Computed values

Compound	Symmetry	Case	Theory	Remark	Result
the reaction SiHCl3* → SiHCl2* + Cl* on Ni/Si-terminated NiSi(111) precovered with 1.9 (EtCp) per nm²	-	1.54 nm² cell	harmonic transition-state theory on RPBE//rev-vdW-DF2	the layer rearranges into a higher form than its reference, and a lower one may exist	log10 of the reverse rate coefficient in s⁻¹ per surface site at 300 °C, for unit coverages of the reacting species -11.6; common logarithm of the reaction probability per surface collision from the gas phase at 300 °C, layer blocking not included -18.7
monoclinic HfO₂	P2₁/c	nearest-neighbor W_Hf–S_O pair, charge +1, spin 1/2, on the O site with 4 Hf at a mean 2.20 Å, about C1 symmetry, nucleus: Hf with 6 O at 2.00 to 2.36 Å and 1 S at 2.48 Å, 3.77 Å from the atom with the most spin	HSE06	-	Voronoi atomic spin population ρ 0.009 electrons; PAW-sphere p spin population of the atom 0.001 electrons; Nd↑ − Nd↓ in the atom's PAW sphere 0.007 electrons
amorphous In-Ga-Zn oxide (In:Ga:Zn = 3:1:1)	-	O atom (bonded to 3 In; 2.08 Å from the defect) at an O vacancy holding two H (charge +2; as one H on metal and a hydroxyl; the missing O was bonded to 1 In and 2 Ga; nearest metals Ga at 1.9 Å, Ga at 2.2 Å, In at 2.8 Å, In at 3.4 Å and In at 3.5 Å)	HSE06 on r²SCAN geometries	such values missed their lab check; a learned potential made the glass	¹⁷O quadrupolar coupling constant C_Q 3.58 MHz
CC(O)CHC(CF)O adsorbed on Al/Cu-terminated η2-CuAl(001) (axes b < c < a)	-	-	optB88-vdW//rev-vdW-DF2	the same calculation in rev-vdW-DF2 missed its lab check; the surface itself rearranges; some starts fell apart, so it may be short-lived	formation energy w.r.t. CH₄(g) + H₂O(g) + HF(g) + H₂(g) 6.59 eV
B on Si's site with added H near the interface of pseudomorphic Si0.75Ge0.25 on Si(001)	-	d_int = 3.4 Å (in Si₀.₇₅Ge₀.₂₅, from interface #1)	HISS	one site in one model; the passivant doesn't stay bonded at the defect; its rebonding leaves an atom further out short of a bond; not checked against measurements	Eb(H) at constant q = -1 (vs. free H atom, Eb > 0 means bound) 0.30 eV
amorphous indium gallium zinc oxide with an atomic ratio of In:Ga:Zn = 10:1:1	-	pristine	HSE06 on r²SCAN geometries	such values missed their lab check, which had only other elements; a learned potential made the glass	¹¹⁵In C_Q magnitude averaged over sites and over 7 quenched models 212 MHz; ¹¹⁵In ⟨abs(C_Q)⟩ (min over 7 quenched cells) 201 MHz; average absolute indium-115 quadrupole coupling constant C_Q (largest of 7 quenched samples) 225 MHz; 1σ dispersion of the mean absolute C_Q(¹¹⁵In) over 7 quenched samples 9 MHz
AuAl	P21/m	C at a vacancy of Au near Au on Al's site, replacing one 2e Al atom whose nearest neighbor is Au at 2.59 Å, cell with β = 92°	r2SCAN	may depend on the cell's size	relaxation volume in a 240-site supercell -0.7 Å3; nearest defect atom–Al distance 1.98 Å; net atomic charge of the C defect atom from Bader analysis -3.13 e
bare tetragonal SrTiO3(001), TiO2-ended	-	ordered monolayer of C6H6O (R-OH → RO* + H*, R = phenyl, H* on a surface anion)	r²SCAN+rVV10 on rev-vdW-DF2 geometries	this kind of calculation missed its lab check	most favourable monolayer density in terms of energy per molecule (of 2.2, 3.3 and 4.95) 2.20 molecules/nm²
NH₂NH on NH/Ir(211) at a precoverage of 9.1 NH/nm²	-	lateral cell area: 1.09 nm²	RPBE//rev-vdW-DF2	the same calculation in rev-vdW-DF2 missed its lab check on clean surfaces; the layer rearranges into a higher form than its reference, and a lower one may exist	E_form using NH₃ gas and H₂ gas as references 2.38 eV; change in E_ads with respect to the pristine surface (positive = less strongly bound) 1.33 eV
F/a-Al₂O₃ at 7.2 F atoms nm⁻²	-	surface O atom (bonded to 2 Al, and to Si of the adsorbate; 1.9 Å below the adsorbate-free surface's top heavy atom) beside reacted SiHCl3 (split into Cl2HSi (on O) and Cl (on Al)), adsorption density 0.90 nm⁻²	r²SCAN on r²SCAN+rVV10 geometries	one small patch, and a learned potential made the glass; the surface is metastable, as it has a lower form; other products may be lower	Q_Bader of O (ground state) -1.65 e; final-state Bader charge of O, including the core-hole charge -0.95 e
2H-MoTe2 (P63/mmc) with As on 1% of the Te sites (2.6×10²⁰ cm⁻³)	-	bulk layered crystal, periodic array of neutral dopants, at the undoped r2SCAN+rVV10 lattice, no spin-orbit coupling	TASK on r²SCAN+rVV10 geometries	not checked against measurements	E_VBM − EF (pristine host, rigid bands, equal hole concentration) 0.090 eV; Fermi-level density of states N(EF) for the same number of holes in rigid host bands 5.7e+21 per eV per cm³
4H-SiC	P63mc	C on Si's site next to interstitial C, 4H polytype, charge -1, spin 1/2, on the quasi-cubic site of Si, about Cs symmetry, nucleus: C with 1 C at 1.51 Å and 3 Si at 1.83 to 1.94 Å, 1.51 Å from the atom with the most spin	r²SCAN on HSE06 geometries	in a test radical the isotropic part was over 25% off the all-electron value	isotropic HFCC for ¹³C -21.3 MHz; axial component b of the carbon-13 hyperfine tensor (A∥ = a + 2b) 2.50 MHz
BBr₂NH₂ + NH₃ → BBr(NH₂)₂ + HBr (gas-phase protonolysis)	-	-	ωB97X-D3(BJ)	-	new B–N bond length in the first product 1.41 Å; Mayer bond order (MBO) of the newly formed B–N bond in the first product 1.47; q_B (Hirshfeld, product 1) 0.17 e; newly formed H–Br bond distance in product 2 1.42 Å; Mayer bond order between the newly bonded H and Br atoms in the second product 0.99
fluorine-assisted abstraction BH₃* + F* → BH₂* + HF* on Ru(0001) precovered with 11.8 F per nm²	-	lateral cell area: 1.02 nm²	harmonic transition-state theory on r²SCAN+rVV10//rev-vdW-DF2	the same calculation in rev-vdW-DF2 missed its lab check on clean surfaces' barriers; only an estimate, as no saddle converged	log10(kf/s⁻¹) at 200 °C, per site at unit coverages 2.3; log10(kf/s⁻¹) at 300 °C, per site at unit coverages 4.2; log10(kf/s⁻¹) at 400 °C, per site at unit coverages 5.6
m-ZrO₂	-	nearest-neighbor Al_Zr–Al_Zr pair, charge -1, spin 1/2, about C1 symmetry, nucleus: Al with 4 O at 1.84 to 1.88 Å, part of the defect, 2.65 Å from the atom with the most spin	PBEsol on HSE06 geometries	this charge is never the stable one	²⁷Al quadrupolar coupling constant 9.89 MHz; Voronoi atomic spin population ρ -0.004 electrons
Pt_Zr substitutional defect in amorphous Ru₅₀Zr₅₀	-	averaged over sites	r2SCAN	not checked against measurements; a learned potential made the glass; only 1 site gave a value	substitutional formation energy referenced to bulk Pt and bulk Zr 0.51 eV
SiO₂(101) (α-cristobalite, 4.9 single silanols/nm²)	-	reaction O-Al(OMe)2* + H2O → O-Al(OH)(OMe)* + MeOH (co-reactant's ligand exchange; following O-H* + Al(OMe)3 → O-Al(OMe)2* + MeOH; the grafted Al is bonded to one O and one OH of the surface), lateral cell size 1.63 nm²	r²SCAN+rVV10	-	TS bond length of the new Al-O bond 1.79 Å; H-O distance at the transition state (a bond that the reaction forms, shorter of two) 1.14 Å; H-O distance at the transition state (a bond that the reaction forms, longer of two) 1.24 Å; transition-state O-H bond length, shorter of the two bonds broken 1.17 Å; interatomic O-H distance at the TS for the longer of two bonds that break 1.30 Å; saddle-point distance R(Al···O) of the bond broken in the reaction 1.84 Å
phosphorus-doped 2H-WSe₂ (P63/mmc) at a doping level of 6.7×10²⁰ atoms/cm³ (2.08% Se-site substitution)	-	bulk layered material, ordered neutral dopants, lattice constants fixed at pristine r2SCAN+rVV10 values, SOC neglected	TASK on r²SCAN+rVV10 geometries	not checked against measurements	VBM shift upon doping, with host-core alignment 0.132 eV; remaining spectral weight at the top of the valence band 89 %; VBM weight on P 5.4 %; doping-induced conduction band edge shift (aligned at the host cores) 0.032 eV; unfolded spectral weight of the conduction band minimum 98 %; P contribution to the conduction band minimum 0.2 %
initially bare Mo(100), then modified (added F: 5.1 per nm²)	-	recoil ejection of Mo from the surface, kick along the outward normal to the Mo atom, which has 9 Mo-Mo and 1 Mo-F bonds to the surface and lies 1.48 Å below the highest atom, 0.79 nm² cell at 0 K	r2SCAN	this method missed its lab check on differences between elements' cohesive energies; r2SCAN probably overstates the slab's magnetism	ΔE for removal of neutral Mo to infinity (all atoms frozen) 6.80 eV
GeS₂ in non-crystalline form	-	reaction S-S + HBr → S-Br + H-S of one molecule with one S-S bond, at a representative 2.06 Å bond whose attacked S binds 1 S and 1 Ge and whose leaving S binds 1 S and 1 Ge at 102° to the bond	PBE0-D3(BJ) on r²SCAN+rVV10 geometries	a learned potential made the glass; the highest of 2 saddles; a higher saddle may lie on the way	computed band gap Eg at Γ for the transition structure 2.31 eV
Hf1 O4 Zr1	Pc	nearest-neighbor V_O–La_Hf pair, polar orthorhombic phase, Hf and Zr in alternate (001) planes, charge +2, spin 1/2, on the O site with 2 Hf and 1 Zr at a mean 2.11 Å, about C1 symmetry, nucleus: Zr with 7 O at 2.05 to 2.23 Å, 3.16 Å from the atom with the most spin	PBEsol on HSE06 geometries	the defect's images may have set the spin's place; the isotropic part lacks core polarization	b(⁹¹Zr) (axial hf coupling, A∥ = a + 2b) -0.35 MHz
Si2 Zr1	Cmcm	vacancy-mediated yttrium diffusion, replacing Zr, paired with a vacancy on the Zr sublattice, axis lengths c < a < b, element-rich limits from the pure elements or spontaneous vacancy formation, ignoring other compounds	optB86b-vdW on r²SCAN geometries	the same calculation in r2SCAN missed its lab check; diffusion in real samples may be far faster	activation energy of diffusion with equilibrium vacancies, Zr-rich 8.61 eV; activation energy of diffusion with equilibrium vacancies, Si-rich 6.60 eV
B(CH₃)₃ + CH₃ → B(CH₂)(CH₃)₂ + CH₄ (abstraction, gas phase)	-	-	transition-state theory with Eckart tunneling on CCSD(T)//ωB97X-D3(BJ)	this method's rates of abstraction were about tenfold off measurements	log10(k∞/cm³ molecule⁻¹ s⁻¹) at 100 °C -18.1; log10(k∞/cm³ molecule⁻¹ s⁻¹) at 200 °C -17.1; log10(k∞/cm³ molecule⁻¹ s⁻¹) at 300 °C -16.3; log10(k∞/cm³ molecule⁻¹ s⁻¹) at 400 °C -15.7
periclase (MgO)	-	nearest-neighbor Na_Mg–Na_Mg pair, ground-state configuration in each charge state	HSE06	the pair may not be bound; the supercell may bias an open shell's anisotropy; not checked against measurements	CTL (-1/-2) referenced to the valence band edge, cell volume changed hydrostatically by -1.5% 1.003 eV; CTL (-1/-2) referenced to the valence band edge, cell volume changed hydrostatically by +1.5% 0.967 eV; charge transition level ε(-1/-2) relative to the VBM at -2% biaxial strain in the (001) plane, most favorable defect orientation 0.980 eV; charge transition level ε(-1/-2) relative to the VBM at +2% biaxial strain in the (001) plane, most favorable defect orientation 0.922 eV; CTL (-1/-2) from the valence band edge at -1% strain, [110] uniaxial loading, most favourable orientation 0.984 eV; CTL (-1/-2) from the valence band edge at +1% strain, [110] uniaxial loading, most favourable orientation 0.936 eV
bixbyite In₂O₃	-	Os_In, In sublattice position coordinated by 6 O atoms, mean separation 2.18 Å, total spin magnetization 2 μB (charge state +3), 3 μB (charge state +2), metastable state of the +3 defect	DD-r²SCAN	from an extrapolated curve; such barriers missed their lab check, and real ones can be far lower	classical barrier for electron capture at charge state +3 (configuration-coordinate diagram) 1.06 eV
O6 Pb2 Ti1 Zr1	R3m	Coᵢ	HSE06	a lower state may be missing; less sure for a partly filled d or f shell; a charge may not be stable; the host's gap is unsure; this method missed its lab check	(+1/0) defect level above the top of the valence band 3.27 eV; donor ionization energy (+1/0) 0.64 eV
Co(0001) + 9.5 Cl/nm² (adsorbed on the bare surface)	-	removal of one surface atom as CoCl2(g), A = 0.63 nm² per surface cell	rev-vdW-DF2//r²SCAN+rVV10	not checked against measurements; an upper bound; its electronic state is in doubt	lowest-energy removal cost among the sites examined, any ligands taken off the surface 2.96 eV
sinoite (Si₂N₂O)	-	nearest-neighbor O_N–B_Si pair, charge -1, spin 1/2, about C1 symmetry, nucleus: N with 1 B at 1.54 Å and 2 Si at 1.69 to 1.71 Å, 1.54 Å from the atom with the most spin	DD-PBE0 on HSE06 geometries	this charge is never the stable one	isotropic part of the nitrogen-14 hyperfine tensor 51.0 MHz; ¹⁴N dipolar HFCC A_dip (A∥ = A_iso + 2A_dip) 2.32 MHz; CQ(¹⁴N) -2.19 MHz; Voronoi atomic spin population ρ 0.062 electrons
bilayer of GaSe-type Ga2SSe (Se-Ga-Ga-S from the bottom) on GaSe midway between AbbA BaaB and AbbA CbbC stacking	-	site order bottom to top, uppercase = anion, coherently strained layers	rev-vdW-DF2	not checked against measurements; sensitive to the choice of valence shells	relative stacking energy (reference: AbbA BaaB) 13.04 meV per unit cell; interlayer spacing d (between the facing atomic planes) 3.344 Å
the reaction Al(CH3)3* → Al(CH3)2* + CH3* on Al-terminated RuAl(100) precovered with 2.5 (EtCp) per nm²	-	1.61 nm² cell	harmonic transition-state theory on r²SCAN+rVV10//rev-vdW-DF2	the same calculation in rev-vdW-DF2 missed its lab check on clean surfaces' barriers; the barrier may be far too high, as the path may not begin at the reactant's lowest pose; the saddle has no imaginary mode on a rigid slab; the layer rearranges into a higher form than its reference, and a lower one may exist; the search may have missed a lower arrangement of the layer; any barrier to entering the layer is left out	common logarithm of the reaction probability per surface collision from the gas phase at 300 °C, layer blocking not included -8.1
Ge(110) with a monolayer of H (one on each outermost Ge atom)	-	etch step (*Ge)(*GeH)2GeBr + H2O(g) → (*Ge)(*GeH)GeBr(OH) + *GeH2 (H2O breaking the Ge-Ge chain bond), 1.36 nm² slab model	HSE06-D3(BJ)//r²SCAN+rVV10	its k-points omit Γ, so the gap may be too wide	computed electronic gap of the starting thin slab model, counting surface states 2.46 eV; E_HOMO (slab, before reaction, vs. vacuum) -5.37 eV; slab LUMO energy vs. vacuum before the reaction step -2.92 eV; computed electronic gap of the thin slab model at the TS geometry, counting surface states 1.92 eV; computed energy gap Eg of the thin slab with its surface states after reaction, before product desorption 2.25 eV
amorphous indium gallium zinc oxide with an atomic ratio of In:Ga:Zn = 3:1:2	-	In atom (neighbours O at 2.11, 2.12, 2.14 and 2.19 Å; H at 1.82 Å; nearest metal Zn at 2.95 Å; 1.82 Å from the defect) at interstitial H (charge -1; as H on metal; nearest metals In at 1.8 Å, Zn at 2.0 Å, Ga at 2.7 Å, In at 2.8 Å and Zn at 2.9 Å)	HSE06 ΔSCF on r²SCAN geometries	not checked against measurements; a learned potential made the glass; usually not the lowest form at this charge; includes a lasting rearrangement of the glass; without the cell's charged background, about 0.2 eV higher per unit of positive charge	In 3d core-level binding energy shift relative to the In average in the defect-free film -0.12 eV